Formula & System & Method & Remark & Result \\
\hline
layered perovskite Sr$_{4}$Ti$_{3}$O$_{10}$ (Ruddlesden-Popper type) with Ba occupying 2 of the Sr sites in every 2 formula units & lowest arrangement found, stress-free, space group Cm, the ideal Ruddlesden-Popper cell's axes a ≤ b & PBEsol on r²SCAN+rVV10 geometries & not checked against measurements & mean Born effective charge of Ti along a 7.10 e; mean Born effective charge of Ti along b 7.10 e; mean Born effective charge of Ti along c 6.13 e; mean Born effective charge of O along a -3.14 e; mean Born effective charge of O along b -3.14 e; mean Born effective charge of O along c -2.93 e \\
rutile TiO$_{2}$/ZrO$_{2}$ (101) superlattice & P21/c phase, 3/1 stacking of cation planes, no applied stress, in the undistorted rutile frame & PBEsol on r²SCAN+rVV10 geometries & not checked against measurements; the rutile cell can't hold a distortion that may lower it & mean Born effective charge of Ti along a 5.98 e; mean Born effective charge of Ti along b 6.25 e; mean Born effective charge of Ti along c 6.97 e; mean Born effective charge of Zr along a 5.65 e; mean Born effective charge of Zr along b 5.62 e; mean Born effective charge of Zr along c 7.74 e \\